DFT results

Crystal & Space group & Case & Theory & Remark & Result \\
\hline
Zr$_5$S$_8$ & #166 & Cl on the S site (4-fold site), 1 in every 32 substituted & r2SCAN & doubtful: the cells may differ in a second way, such as a distortion that only some of them made, so their differences needn't come from the stated change & substitutional energy 0.1 eV \\
MgPb2S2Se & P-3m1 & (11-20) surface, 8.1 Å film & LDA & - & calculated E$_g$^dir 1.679 eV \\